formula & space group & case & theory & remark & result \\
\hline
one added water molecule (whole or as two hydroxyls) in amorphous In-Ga-Zn oxide (In:Ga:Zn = 4:1:1) & - & at a site beside a void where it rests at charge 0 as two hydroxyls, with O bonded to In at 2.25 Å, In at 2.28 Å, In at 2.46 Å, and O bonded to In at 2.30 Å, In at 2.36 Å, In at 2.43 Å, In at 2.55 Å, Fermi level at the conduction band minimum, against water vapour & DD-PBE0 & a learned potential made the glass; not checked against measurements, and a related check on crystals missed; without dispersion; one site in one model & charged-state formation energy (q = 0) -1.38 eV \\
gas-phase reaction BCl2(NSi2H6) → BCl2 + NSi2H6 & - & NSi2H6: disilylamido & ωB97M(2)//PBE0-D3(BJ) & not checked against measurements & DH_298 (bond dissociation enthalpy) 577.8 kJ/mol \\
4H-SiC & P6$_{3}$mc & fluorine–oxygen defect pair (F$_\text{C}$–O$_\text{i}$), 4H polytype, charge 0, spin 1/2, on the quasi-cubic site of C, about Cs symmetry, nucleus: F with 2 Si at 1.77 Å, part of the defect, 1.77 Å from the atom with the most spin & DD-PBE0 on HSE06 geometries & probably depends on the cell's size & Fermi contact hyperfine constant for ¹⁹F 548 MHz; ¹⁹F dipolar hyperfine coupling T (A∥ = A$_{iso}$ + 2T) 10.4 MHz; atomic spin population (Voronoi partitioning) 0.019 electrons \\
surface-fluorinated monoclinic HfO$_{2}$(001) bearing 7.6 bridging fluorine atoms per square nanometer & - & surface Hf atom (bonded to 4 O and 2 F, and to O of the adsorbate; 0.9 Å below the adsorbate-free surface's top heavy atom) beside intact adsorbed MoO2Cl2, at a coverage of 0.95/nm² & HSE06 ΔSCF on r²SCAN+rVV10 geometries & its lab check passed, but had no case like this; one of several forms of this termination; the surface is metastable, as it has a lower form; partly dissociated, with a bond stretched by over 18%; its calibration, in a metal, may not carry over; less sure for a transition metal in a compound & binding energy E$_{b}$ of the hafnium 4f7/2 level with respect to the vacuum level of the surface without adsorbates (calibrated to one measured line) 22.69 eV \\